First-principles data

1. MnGaSi [I4mm]: DFT-HSE06 computed energy gap 1.89 eV
2. BeCdSn$_{2}$P$_{4}$ [I-42m]: DFT-HSE06 computed energy gap 1.34 eV
3. HAsO$_{2}$ [Pna2$_{1}$]: DFT-HSE06 computed energy gap 5.43 eV
4. PbBi$_{16}$O$_{19}$(SO$_{3}$)$_{7}$ [P1]: DFT-HSE06 computed energy gap 2.81 eV
5. PrLu$_{31}$O$_{32}$(O$_{2}$)$_{16}$ [Cm]: DFT-HSE06 (remark: 4f levels left out) computed energy gap 5.85 eV
6. WZ AlAs: DFT-HSE06 computed energy gap 2.40 eV; vs measured: AlAs (cubic, F-43m): band gap 2.16 eV (indirect)
7. Ba$_{16}$WGe$_{16}$Si$_{15}$ [R3]: DFT-HSE06 computed energy gap 0.59 eV
8. CuAuS [Cmme]: DFT-HSE06 computed energy gap 2.56 eV